Calculated properties

With r2SCAN, we obtain for TiIrSn (space group F-43m) a shear modulus of 42 GPa and a Young's modulus of 116 GPa.
Calculations on CsRb(OCN)₂ (space group Pma2) with r2SCAN yield a shear modulus of 9 GPa and a Young's modulus of 24 GPa.
With r2SCAN+rVV10, we obtain for Li₂MgI₄ (space group Pmn2₁) a shear modulus of 5.6 GPa and a Young's modulus of 14.7 GPa.
Calculations on Zn3In2O6 (space group R3m) with r2SCAN yield a shear modulus of 48 GPa and a Young's modulus of 131 GPa.